Computed values

cubic Laves phase SrPd$_2$ / PBEsol / ν$_H$ 0.326 / speed of sound (longitudinal, polycrystalline) 4.171 km/s / transverse wave speed c$_T$ in a polycrystalline solid 2.120 km/s / Debye temperature (elastic) 262.2 K
K2TaVO6 [Fm-3m] / r2SCAN / ν$_H$ 0.242 / speed of sound (longitudinal, polycrystalline) 8.012 km/s / transverse wave speed c$_T$ in a polycrystalline solid 4.676 km/s / Debye temperature (elastic) 679.1 K
zinc-blende AlAs / TPSS / ν$_H$ 0.257 / empirically estimated Vickers hardness 6.174 GPa / speed of sound (longitudinal, polycrystalline) 5.863 km/s / transverse wave speed c$_T$ in a polycrystalline solid 3.352 km/s / Debye temperature (elastic) 388.5 K [measured: Poisson's ratio 0.27, Vickers hardness 5 GPa (zincblende), longitudinal speed of sound 5.7 km/s (approximate, derived from GaAs/AlAs superlattice line frequencies with elastic model, along growth axis, Raman folded acoustic phonons), Debye temperature 417 K (cubic, 300 K)]
cubic LuIn$_3$ [#221] / PBEsol / ν$_H$ 0.303 / speed of sound (longitudinal, polycrystalline) 3.303 km/s / transverse wave speed c$_T$ in a polycrystalline solid 1.754 km/s / Debye temperature (elastic) 204.8 K [measured: Debye temperature 151 K (AuCu3 type, single crystal, Bloch-Grüneisen fit to resistivity)]